| formula | symmetry | system | method | remark | CBM effective mass [mₑ] |
|---|---|---|---|---|---|
| Mg2Cd2SSe3 | P3m1 | - | r2SCAN meta-GGA | - | 0.18 |
| Li2PbGeS3Se | Cc | - | DFT (PBEsol) | - | 0.35 |
| Ag4HgGe2Te7 | Cc | - | r2SCAN meta-GGA | doubtful: the gap is so narrow that the bands may be inverted | 0.03 |
| CdCrSi4O10 | P4/ncc | - | vdW-DF-cx | - | 0.56 |
| ZnIn4P4S | R3m | - | DFT (PBEsol) | - | 0.06 |
| Cu2CdSiTe4 | Ama2 | [100]–[010] shear strain: +6.75% | PBEsol+D3(BJ) | - | 0.08 |
| Sc4SSe3Te2 | R3m | - | rev-vdW-DF2 | - | 0.64 |
| C3H5N9 | P-1 | -2% (001) biaxial strain | HISS | - | 1.93 |
| PbH4 | C2/c | at 2 GPa | rev-vdW-DF2 | - | 0.59 |
| Na2CdSiSe4 | I-42m | - | MS0 | - | 0.22 |
| Ca3Sc2O6 | I4/mmm | on the lattice of Ca3Al2O6 | mBEEF | doubtful | 1.33 |
| BaSrSn2H12 | R-3m | - | DFT (PBEsol) | - | 0.26 |